Q: What does MACE-MPA-0 (machine-learned potential) give for hexagonal MnNiGe in P63/mmc (-1.5% uniaxial strain along [1-100])?
A: The E_strained − E_unstrained is 1.792 meV per atom and the stress along the uniaxial loading direction (positive for tension) is -2.999 GPa.

Task: estimate the MACE-MPA-0 (machine-learned potential) result for monoclinic Sn2GeSi5 in Cm (+2% uniaxial strain along [100], other dimensions held).
Answer: E_strained − E_unstrained 3.307 meV per atom and stress along the uniaxial loading direction (positive for tension) 2.167 GPa

Q: What does MACE-MPA-0 (machine-learned potential) give for monoclinic Pb8S7Se in P2/m (-0.75% biaxial strain in the (001) plane)?
A: The E_strained − E_unstrained is 0.646 meV per atom and the mean biaxial stress (tension positive) is -0.501 GPa.

Q: What does PET-OMAD-S+D3(BJ) (machine-learned potential) give for orthorhombic HZO (HfZrO4) in Cmmm (+1% uniaxial strain along [001])?
A: The E_strained − E_unstrained is 1.328 meV per atom and the stress along the uniaxial loading direction (positive for tension) is 3.474 GPa.

Q: What does DFT (PBEsol) give for cubic BaSrHfSnO6 in F-43m (+0.75% uniaxial strain along [110])?
A: The E_strained − E_unstrained is 0.518 meV per atom and the stress along the uniaxial loading direction (positive for tension) is 1.774 GPa.

Task: estimate the DFT (PBE) result for tetragonal Pb2HfTiO6 in I4/m (-2.25% biaxial strain in the (001) plane).
Answer: E_strained − E_unstrained 12.17 meV per atom and mean biaxial stress (tension positive) -6.452 GPa

Task: estimate the Tersoff (force field) result for SiGe in Pmma (-1.2% biaxial strain in the (100) plane).
Answer: E_strained − E_unstrained 3.643 meV per atom and mean biaxial stress (tension positive) -2.329 GPa

Task: estimate the PBE+D3(BJ) result for monoclinic In2GaSe3 in C2/m (-1.5% biaxial strain in the (001) plane).
Answer: E_strained − E_unstrained 2.254 meV per atom and mean biaxial stress (tension positive) -1.014 GPa

Q: What does PET-OMat-S (machine-learned potential) give for orthorhombic Ni2GeSi in Pmm2 (+1% biaxial strain in the (001) plane)?
A: The E_strained − E_unstrained is 1.859 meV per atom and the mean biaxial stress (tension positive) is 2.349 GPa.

Q: What does PET-OMat-S (machine-learned potential) give for A15 Nb3Pt (+1% biaxial strain in the (001) plane)?
A: The E_strained − E_unstrained is 4.450 meV per atom and the mean biaxial stress (tension positive) is 4.033 GPa.

Task: estimate the PET-MAD-S 1.6 (machine-learned potential) result for orthorhombic Ge2SiC in Pmm2 (+2% uniaxial strain along [010], other dimensions held) (remark: doubtful: it relaxed to a cell whose proportions differ from the given one's by over 8%).
Answer: E_strained − E_unstrained 3.859 meV per atom and stress along the uniaxial loading direction (positive for tension) 3.674 GPa

Q: What does PET-OMat-S (machine-learned potential) give for orthorhombic Ti2GaAl in Pmm2 (-1.5% uniaxial strain along [100])?
A: The E_strained − E_unstrained is 1.481 meV per atom and the stress along the uniaxial loading direction (positive for tension) is -1.995 GPa.

Task: estimate the DFT (PBE) result for tetragonal Pb3Cd3S2Se4 in P4mm (-0.8% biaxial strain in the (110) plane).
Answer: E_strained − E_unstrained 1.473 meV per atom and mean biaxial stress (tension positive) -1.018 GPa

Q: What does DFT-LDA give for orthorhombic In2Ga3As5 in Imm2 (-2.4% biaxial strain in the (001) plane)?
A: The E_strained − E_unstrained is 9.311 meV per atom and the mean biaxial stress (tension positive) is -2.640 GPa.

Task: estimate the MACE-MPA-0 (machine-learned potential) result for monoclinic SRO (SrRuO3) in C2/m (+1% biaxial strain in the (100) plane).
Answer: E_strained − E_unstrained 0.512 meV per atom and mean biaxial stress (tension positive) 0.625 GPa

Q: What does MACE-MPA-0 (machine-learned potential) give for BaSrZrTiO6 in F-43m (+1% biaxial strain in the (001) plane)?
A: The E_strained − E_unstrained is 2.652 meV per atom and the mean biaxial stress (tension positive) is 3.002 GPa.